Simulation summary

gaseous P(NEtMe)2(OH), name: bis(ethylmethylamino)(hydroxy)phosphine / G0W0@ωB97X-D3(BJ)//ωB97X-D3(BJ) (remark: not checked against measurements) / electron binding energy of occupied level 18, numbered downward from the highest with degenerate levels taken together 20.7 eV / electron binding energy of occupied level 19, numbered downward from the highest with degenerate levels taken together 21.8 eV / electron binding energy of occupied level 20, numbered downward from the highest with degenerate levels taken together 22.4 eV / electron binding energy of occupied level 21, numbered downward from the highest with degenerate levels taken together 24.0 eV / electron binding energy of occupied level 22, numbered downward from the highest with degenerate levels taken together 27.9 eV / electron binding energy of occupied level 23, numbered downward from the highest with degenerate levels taken together 31.5 eV
gaseous As(NEtMe)2(OH), name: bis(ethylmethylamino)(hydroxy)arsine / G0W0@ωB97X-D3(BJ)//ωB97X-D3(BJ) (remark: not checked against measurements) / electron binding energy of occupied level 18, numbered downward from the highest with degenerate levels taken together 20.3 eV / electron binding energy of occupied level 19, numbered downward from the highest with degenerate levels taken together 21.8 eV / electron binding energy of occupied level 20, numbered downward from the highest with degenerate levels taken together 22.1 eV / electron binding energy of occupied level 21, numbered downward from the highest with degenerate levels taken together 23.9 eV / electron binding energy of occupied level 22, numbered downward from the highest with degenerate levels taken together 27.7 eV / electron binding energy of occupied level 23, numbered downward from the highest with degenerate levels taken together 30.5 eV